First-principles data

| Crystal | Symmetry | System | Functional | Remark | Result |
|---|---|---|---|---|---|
| silicon | - | $\mathrm{Nb_{i}}$, in its lowest form at each charge | DD-r2SCAN | - | isotropic principal value of the elastic dipole (positive if it expands the crystal) (charge -1, Fermi level at the valence band top) 3.1 eV |
| diamond-cubic Ge | Fd-3m | interstitial Ga, in the lowest form on its migration path | r2SCAN | this method missed its lab check | isotropic principal value of the elastic dipole (positive if it expands the crystal) (charge +1, Fermi level at the valence band top) 10.1 eV |
| CsCl-type ruthenium aluminide | - | $\mathrm{Y_{Ru}}$ | r2SCAN | not checked against measurements | isotropic principal value of the elastic dipole (positive if it expands the crystal) 20.0 eV |
| B2 NiAl | Pm-3m | Li on Ni's site | PBEsol | not checked against measurements | isotropic principal value of the elastic dipole (positive if it expands the crystal) 2.7 eV |